Hf(MeCp)2Me(OMe) adsorbed on hydroxylated α-Al2O3(0001), with 15.3 bridging OH per nm², coverage 0.73 per nm², intact by r²SCAN+rVV10 -> surface preparation energy (distortion to the adsorption geometry) 0.03 eV, molecular deformation energy on adsorption 0.10 eV, interaction term of the adsorption energy, with adsorbate and surface in their deformed geometries -1.15 eV, E_c^nl contribution to E_ads -0.67 eV
BuNH2 adsorbed on β-Si3N4(0001) with 6.0 F and 6.0 NH per nm², coverage 0.67 per nm², intact by r²SCAN+rVV10 -> surface preparation energy (distortion to the adsorption geometry) 0.05 eV, molecular deformation energy on adsorption 0.04 eV, interaction term of the adsorption energy, with adsorbate and surface in their deformed geometries -0.71 eV, E_c^nl contribution to E_ads -0.32 eV
SiPh(OMe)3 adsorbed on bare Mo(110), coverage 0.65 per nm², intact by r²SCAN+rVV10 -> surface preparation energy (distortion to the adsorption geometry) 0.32 eV, molecular deformation energy on adsorption 1.82 eV, interaction term of the adsorption energy, with adsorbate and surface in their deformed geometries -6.83 eV, E_c^nl contribution to E_ads -1.19 eV
pyridine adsorbed on Ge(100)-(2×1), with one H on each dimer atom, coverage 0.78 per nm², intact by r²SCAN+rVV10 -> surface preparation energy (distortion to the adsorption geometry) 0.01 eV, molecular deformation energy on adsorption 0.01 eV, interaction term of the adsorption energy, with adsorbate and surface in their deformed geometries -0.32 eV, E_c^nl contribution to E_ads -0.19 eV
butanal adsorbed on hydroxylated anatase TiO2(001), with 4.7 terminal OH per nm², coverage 0.78 per nm², intact by r²SCAN+rVV10 (remark: the real surface's reconstruction is left out; at best metastable, as a reacted form is lower in r2SCAN+rVV10; a bond of the surface opens) -> surface preparation energy (distortion to the adsorption geometry) 3.33 eV, molecular deformation energy on adsorption 1.71 eV, interaction term of the adsorption energy, with adsorbate and surface in their deformed geometries -5.89 eV, E_c^nl contribution to E_ads -0.38 eV
H₂O₂/TiN(100), clean surface, coverage 0.86 per nm², intact by r²SCAN+rVV10 (remark: at best metastable, as a reacted form is lower in r2SCAN+rVV10) -> surface preparation energy (distortion to the adsorption geometry) 0.05 eV, molecular deformation energy on adsorption 0.04 eV, interaction term of the adsorption energy, with adsorbate and surface in their deformed geometries -1.06 eV, E_c^nl contribution to E_ads -0.18 eV, change in zero-point energy upon adsorption 0.05 eV, harmonic wavenumber of the highest-frequency adsorbate mode 3654 cm^-1
PhSH adsorbed on 4H-SiC(0001), with one OH on each top Si atom, coverage 1.02 per nm², intact by r²SCAN+rVV10 (remark: an idealized termination) -> surface preparation energy (distortion to the adsorption geometry) 0.07 eV, molecular deformation energy on adsorption 0.03 eV, interaction term of the adsorption energy, with adsorbate and surface in their deformed geometries -0.69 eV, E_c^nl contribution to E_ads -0.40 eV
AlCl₃ on chlorinated monoclinic HfO₂(1̄11) with 2.3 terminal and 6.9 bridging Cl per nm², coverage 0.76 per nm², intact by r²SCAN+rVV10 -> surface preparation energy (distortion to the adsorption geometry) 0.20 eV, molecular deformation energy on adsorption 0.36 eV, interaction term of the adsorption energy, with adsorbate and surface in their deformed geometries -1.56 eV, E_c^nl contribution to E_ads -0.31 eV, change in zero-point energy upon adsorption 0.02 eV, harmonic wavenumber of the highest-frequency adsorbate mode 578 cm^-1
ZnEt2 adsorbed on Ru(0001), with a full layer of H in fcc hollows, coverage 0.63 per nm², intact by r²SCAN+rVV10 -> surface preparation energy (distortion to the adsorption geometry) 0.00 eV, molecular deformation energy on adsorption 0.02 eV, interaction term of the adsorption energy, with adsorbate and surface in their deformed geometries -0.65 eV, E_c^nl contribution to E_ads -0.46 eV
acetic acid adsorbed on bare CoSi2(111), ending in a Si-Co-Si trilayer, coverage 0.91 per nm², intact by r²SCAN+rVV10 (remark: at best metastable, as a reacted form is lower in r2SCAN+rVV10) -> surface preparation energy (distortion to the adsorption geometry) 0.06 eV, molecular deformation energy on adsorption 0.34 eV, interaction term of the adsorption energy, with adsorbate and surface in their deformed geometries -1.44 eV, E_c^nl contribution to E_ads -0.26 eV
MeOH adsorbed on a free monolayer of h-BN, coverage 0.74 per nm², intact by r²SCAN+rVV10 -> surface preparation energy (distortion to the adsorption geometry) 0.00 eV, molecular deformation energy on adsorption 0.00 eV, interaction term of the adsorption energy, with adsorbate and surface in their deformed geometries -0.22 eV, E_c^nl contribution to E_ads -0.11 eV, change in zero-point energy upon adsorption 0.02 eV, harmonic wavenumber of the highest-frequency adsorbate mode 3775 cm^-1
SiMe3F adsorbed on bare Co(0001), coverage 1.19 per nm², intact by r²SCAN+rVV10 (remark: at best metastable, as a reacted form is lower in r2SCAN+rVV10) -> surface preparation energy (distortion to the adsorption geometry) 0.03 eV, molecular deformation energy on adsorption 0.02 eV, interaction term of the adsorption energy, with adsorbate and surface in their deformed geometries -0.59 eV, E_c^nl contribution to E_ads -0.36 eV
CHF₃/cubic TaN(100) adsorption system (bare surface, distorted), coverage 0.65 per nm², intact by r²SCAN+rVV10 (remark: the thin slab distorts; the surface is metastable, as it has a lower form) -> surface preparation energy (distortion to the adsorption geometry) 0.02 eV, molecular deformation energy on adsorption 0.04 eV, interaction term of the adsorption energy, with adsorbate and surface in their deformed geometries -0.51 eV, E_c^nl contribution to E_ads -0.21 eV, change in zero-point energy upon adsorption 0.02 eV, harmonic wavenumber of the highest-frequency adsorbate mode 3137 cm^-1
EtI adsorbed on Si(100)-(2×1), with one OH and one H on each dimer, and every OH on the same side of the row, coverage 0.85 per nm², intact by r²SCAN+rVV10 -> surface preparation energy (distortion to the adsorption geometry) 0.06 eV, molecular deformation energy on adsorption 0.00 eV, interaction term of the adsorption energy, with adsorbate and surface in their deformed geometries -0.50 eV, E_c^nl contribution to E_ads -0.24 eV
CH4 adsorbed on a free sheet of graphene, coverage 0.77 per nm², intact by r²SCAN+rVV10 -> surface preparation energy (distortion to the adsorption geometry) 0.00 eV, molecular deformation energy on adsorption 0.00 eV, interaction term of the adsorption energy, with adsorbate and surface in their deformed geometries -0.13 eV, E_c^nl contribution to E_ads -0.08 eV, change in zero-point energy upon adsorption 0.02 eV, harmonic wavenumber of the highest-frequency adsorbate mode 3144 cm^-1
TiCl₄ adsorbed on hydroxylated m-ZrO₂(1̄11), 4.5 bridging OH nm⁻², coverage 0.75 per nm², intact by r²SCAN+rVV10 (remark: a bond of the surface opens) -> surface preparation energy (distortion to the adsorption geometry) 1.91 eV, molecular deformation energy on adsorption 2.34 eV, interaction term of the adsorption energy, with adsorbate and surface in their deformed geometries -7.12 eV, E_c^nl contribution to E_ads -0.57 eV, change in zero-point energy upon adsorption 0.03 eV, harmonic wavenumber of the highest-frequency adsorbate mode 426 cm^-1
HCHO on an isolated monolayer of MoS₂, coverage 0.72 per nm², intact by r²SCAN+rVV10 -> surface preparation energy (distortion to the adsorption geometry) 0.00 eV, molecular deformation energy on adsorption 0.00 eV, interaction term of the adsorption energy, with adsorbate and surface in their deformed geometries -0.19 eV, E_c^nl contribution to E_ads -0.12 eV, change in zero-point energy upon adsorption 0.03 eV, harmonic wavenumber of the highest-frequency adsorbate mode 2903 cm^-1
HF adsorbed on AlN(0001), with NH2 on three in four of the top Al atoms and NH3 on the rest, coverage 1.00 per nm², intact by r²SCAN+rVV10 (remark: the slab has an unscreened polarization field; at best metastable, as a reacted form is lower in r2SCAN+rVV10) -> surface preparation energy (distortion to the adsorption geometry) 0.34 eV, molecular deformation energy on adsorption 0.27 eV, interaction term of the adsorption energy, with adsorbate and surface in their deformed geometries -1.09 eV, E_c^nl contribution to E_ads -0.07 eV, change in zero-point energy upon adsorption 0.06 eV, harmonic wavenumber of the highest-frequency adsorbate mode 2127 cm^-1
ZrCl4 adsorbed on bare amorphous InGaZnO4, coverage 0.86 per nm², intact by r²SCAN+rVV10 (remark: one small patch, and a learned potential made the glass) -> surface preparation energy (distortion to the adsorption geometry) 1.30 eV, molecular deformation energy on adsorption 2.42 eV, interaction term of the adsorption energy, with adsorbate and surface in their deformed geometries -7.48 eV, E_c^nl contribution to E_ads -0.58 eV, change in zero-point energy upon adsorption 0.04 eV, harmonic wavenumber of the highest-frequency adsorbate mode 424 cm^-1
benzaldehyde adsorbed on α-cristobalite SiO2(101) with 2.4 OSiMe3 and 2.4 OH per nm², coverage 0.61 per nm², intact by r²SCAN+rVV10 (remark: distant slab atoms move, so it may depend on the cell's size; one of several forms of this termination; at best metastable, as a reacted form is lower in r2SCAN+rVV10) -> surface preparation energy (distortion to the adsorption geometry) 0.23 eV, molecular deformation energy on adsorption 0.03 eV, interaction term of the adsorption energy, with adsorbate and surface in their deformed geometries -1.06 eV, E_c^nl contribution to E_ads -0.42 eV
Pt(acac)2 adsorbed on the clean Cu(111) surface, coverage 0.67 per nm², intact by r²SCAN+rVV10 -> surface preparation energy (distortion to the adsorption geometry) 0.03 eV, molecular deformation energy on adsorption 0.16 eV, interaction term of the adsorption energy, with adsorbate and surface in their deformed geometries -2.26 eV, E_c^nl contribution to E_ads -1.15 eV
atomic H adsorbed on clean Re(0001), coverage 0.95 per nm² by r²SCAN+rVV10 -> surface preparation energy (distortion to the adsorption geometry) 0.05 eV, interaction term of the adsorption energy, with adsorbate and surface in their deformed geometries -3.29 eV, E_c^nl contribution to E_ads -0.04 eV, change in zero-point energy upon adsorption 0.19 eV, harmonic wavenumber of the highest-frequency adsorbate mode 1148 cm^-1
N₂ on Si₀.₅Ge₀.₅(100) with mixed Si–Ge dimers, OH on the Si end and H on the Ge end, on alternate sides of the row, coverage 0.82 per nm², intact by r²SCAN+rVV10 (remark: one random arrangement of the alloy) -> surface preparation energy (distortion to the adsorption geometry) 0.02 eV, molecular deformation energy on adsorption 0.00 eV, interaction term of the adsorption energy, with adsorbate and surface in their deformed geometries -0.17 eV, E_c^nl contribution to E_ads -0.08 eV, change in zero-point energy upon adsorption 0.02 eV, harmonic wavenumber of the highest-frequency adsorbate mode 2434 cm^-1
AlCl₃ adsorption on fluorinated rutile-phase SnO₂(110) (4.7 F_t and 4.7 F_br per nm²), coverage 0.78 per nm², intact by r²SCAN+rVV10 (remark: the gap nearly closes, so it's sensitive to the cell and method; at best metastable, as a reacted form is lower in r2SCAN+rVV10) -> surface preparation energy (distortion to the adsorption geometry) 0.26 eV, molecular deformation energy on adsorption 0.38 eV, interaction term of the adsorption energy, with adsorbate and surface in their deformed geometries -1.95 eV, E_c^nl contribution to E_ads -0.34 eV, change in zero-point energy upon adsorption 0.03 eV, harmonic wavenumber of the highest-frequency adsorbate mode 571 cm^-1
atomic O adsorbed on a free monolayer of WS2, coverage 0.72 per nm² by r²SCAN+rVV10 -> surface preparation energy (distortion to the adsorption geometry) 0.08 eV, interaction term of the adsorption energy, with adsorbate and surface in their deformed geometries -3.33 eV, E_c^nl contribution to E_ads -0.08 eV, change in zero-point energy upon adsorption 0.08 eV, harmonic wavenumber of the highest-frequency adsorbate mode 1154 cm^-1
AlMe3 adsorbed on hydroxylated MgO(111), with 13.1 bridging OH per nm², coverage 1.09 per nm², intact by r²SCAN+rVV10 -> surface preparation energy (distortion to the adsorption geometry) 0.70 eV, molecular deformation energy on adsorption 0.73 eV, interaction term of the adsorption energy, with adsorbate and surface in their deformed geometries -3.13 eV, E_c^nl contribution to E_ads -0.35 eV
PH₃ on bare hex-La₂O₃(0001), coverage 0.83 per nm², intact by r²SCAN+rVV10 -> surface preparation energy (distortion to the adsorption geometry) 0.01 eV, molecular deformation energy on adsorption 0.01 eV, interaction term of the adsorption energy, with adsorbate and surface in their deformed geometries -0.41 eV, E_c^nl contribution to E_ads -0.14 eV, change in zero-point energy upon adsorption 0.05 eV, harmonic wavenumber of the highest-frequency adsorbate mode 2427 cm^-1
(3-aminopropyl)triethoxysilane adsorbed on bare β-Mo2N(001), coverage 0.69 per nm², intact by r²SCAN+rVV10 (remark: the surface is metastable, as it has a lower form) -> surface preparation energy (distortion to the adsorption geometry) 0.20 eV, molecular deformation energy on adsorption 0.51 eV, interaction term of the adsorption energy, with adsorbate and surface in their deformed geometries -3.77 eV, E_c^nl contribution to E_ads -1.22 eV
NH₃/Cl-covered GaN(0001), 3 Cl per 4 top Ga, coverage 0.95 per nm², intact by r²SCAN+rVV10 (remark: distant slab atoms move, so it may depend on the cell's size; the slab has an unscreened polarization field; at best metastable, as a reacted form is lower in r2SCAN+rVV10) -> surface preparation energy (distortion to the adsorption geometry) 1.05 eV, molecular deformation energy on adsorption 0.02 eV, interaction term of the adsorption energy, with adsorbate and surface in their deformed geometries -2.48 eV, E_c^nl contribution to E_ads -0.16 eV, change in zero-point energy upon adsorption 0.16 eV, harmonic wavenumber of the highest-frequency adsorbate mode 3430 cm^-1
acetone adsorbed on bare NiAl(110), coverage 1.08 per nm², intact by r²SCAN+rVV10 -> surface preparation energy (distortion to the adsorption geometry) 0.47 eV, molecular deformation energy on adsorption 2.96 eV, interaction term of the adsorption energy, with adsorbate and surface in their deformed geometries -4.34 eV, E_c^nl contribution to E_ads -0.37 eV
tricarbonyl(2,3-dimethylbutadiene)ruthenium adsorbed on bare α-MoO3(010), coverage 0.77 per nm², intact by r²SCAN+rVV10 (remark: the gap nearly closes, so it's sensitive to the cell and method) -> surface preparation energy (distortion to the adsorption geometry) 0.05 eV, molecular deformation energy on adsorption 0.02 eV, interaction term of the adsorption energy, with adsorbate and surface in their deformed geometries -0.70 eV, E_c^nl contribution to E_ads -0.49 eV
ZnEt2 adsorbed on hydroxylated bixbyite In2O3(111), with 3.4 bridging OH per nm², coverage 0.56 per nm², intact by r²SCAN+rVV10 (remark: at best metastable, as a reacted form is lower in r2SCAN+rVV10; a bond of the surface opens) -> surface preparation energy (distortion to the adsorption geometry) 0.60 eV, molecular deformation energy on adsorption 0.92 eV, interaction term of the adsorption energy, with adsorbate and surface in their deformed geometries -2.73 eV, E_c^nl contribution to E_ads -0.56 eV